Calculated properties

formula; case; method; remark; segregation energy from its most stable site in bulk Cu (negative if bound) [eV]
Zr diffusion along the coincidence interface of Cu(001) with TiN(001); matched at 13:9 surface cells, rotated by 33.7°, TiN strained by 1.5% and 1.5%; RPBE; "the same calculation in r2SCAN missed its lab check; an idealized interface"; -1.32
Au diffusion along the coincidence interface of Cu(111) with N-terminated WC-type TaN(0001); matched at 4:3 surface cells, rotated by 30°, TaN strained by -0.6% and -0.6%; r2SCAN meta-GGA; "this method missed its lab check; an idealized interface"; -0.02
Ti GB diffusion in fcc Cu (along the Σ3(112)[1-10] STGB); -; r2SCAN meta-GGA; this method missed its lab check; -0.19
Co diffusion along the coherent interface of Cu(111) with two sheets of h-BN; matched at 1:1 surface cells, rotated by 0°, BN strained by 0.7% and 0.7%; r2SCAN+rVV10; "the same calculation in r2SCAN missed its lab check; an idealized interface"; 0.01
Pt hopping along the coincidence-site interface of Cu(111) with Si-terminated cubic 3C-SiC(111); matched at 13:9 surface cells, rotated by 13.9°, SiC strained by -1.4% and -1.4%; RPBE; "the same calculation in r2SCAN missed its lab check; an idealized interface"; -0.49
Zr diffusion along the coincidence interface of Cu(111) with Ru(0001); matched at 13:12 surface cells, rotated by 16.1°, Ru strained by -2.7% and -2.7%; r2SCAN meta-GGA; "this method missed its lab check; an idealized interface"; -1.14
In diffusion along the coincidence interface of Cu(111) with β-Si3N4(0001); matched at 9:1 surface cells, rotated by 0°, Si3N4 strained by -0.3% and -0.3%; RPBE; "the same calculation in r2SCAN missed its lab check; an idealized interface"; -0.41